* Ta3V8Mo (P3m1): DFT-r2SCAN optical dielectric constant (real part, 633 nm) 5.3, Im(ε) at 633 nm 39